Computed values

Compound; Symmetry; Case; Functional; Work function [eV]
(001) tetragonal MgRhSn4 surface; I4/mcm; -; RPBE; 3.5
Fe3Ni4Al; I4/mmm; (114) surface; r²SCAN; 4.9
(041) orthorhombic LaAu4Ge2 surface; Cmmm; -; r²SCAN; 4.2
(11-26) rhombohedral Zr3N surface; R-3c; -; r²SCAN; 3.1
MgAu2Ga; P63/mmc; (10-10) surface; r²SCAN; 4.2
(01-18) rhombohedral Ti5Sn2N3 surface; R-3m; -; r2SCAN+rVV10; 3.5
(010) orthorhombic MnFe4 surface; Fmmm; -; r²SCAN; 4.5
LaMnSi2; Cmcm; (150) surface; r²SCAN; 3.6
(111) CrB-type NiB surface; -; NM calculation; r²SCAN; 5.3
CaHg2; P6/mmm; (11-22) surface; r2SCAN+rVV10; 3.4
(102) tetragonal Sc2PdIn surface; P4/mmm; -; r²SCAN; 3.8
MgPd2Cu; I4/mmm; (100) surface; r²SCAN; 4.3
Hf6IrN4; Cmcm; (013) surface; r²SCAN; 3.8
Zr2CoP; P21/m; (111) surface; r²SCAN; 4.0
(210) monoclinic Ni3PtGe4 surface; P21/m; NM calculation; r²SCAN; 5.0
(211) cubic La3Al surface; Pm-3m; -; r²SCAN; 2.8
(101) orthorhombic ZrRhSi2 surface; Pnma; -; r²SCAN; 4.3
(10-11) trigonal Li2Ni3Zn4 surface; P-3m1; NM calculation; r²SCAN; 3.3
(100) cubic La2Ni21B6 surface; Fm-3m; -; r²SCAN; 3.0
(131) monoclinic Fe2Al surface; C2/m; -; r²SCAN; 4.7
(110) orthorhombic Ag2ZnGa surface; Pmm2; -; r²SCAN; 4.4
Zr2IrZn; Fm-3m; (331) surface; r²SCAN; 3.8
(010) orthorhombic Ti3CSb surface; Cmcm; -; r²SCAN; 4.5
Co2Ge; Pnma; (001) surface; r²SCAN; 4.6
(011) monoclinic RbCdGe surface; P21/c; -; r²SCAN; 1.6
(001) tetragonal Fe4Pt surface; I4/m; -; r²SCAN; 4.2
(01-18) rhombohedral Ga2Hf5N3 surface; R-3m; -; r²SCAN; 3.3
La4Ir; I41/amd; (001) surface; GGA-PBEsol; 2.6
CoAl4; Cmmm; (021) surface, no spin; r²SCAN; 4.1
Ti2VC2; C2/m; (010) surface; r²SCAN; 4.0
(01-12) rhombohedral Cr5Al2C3 surface; R-3m; -; r²SCAN; 4.4
(21-32) hexagonal PrPd3Zn2 surface; P6/mmm; -; r²SCAN; 4.0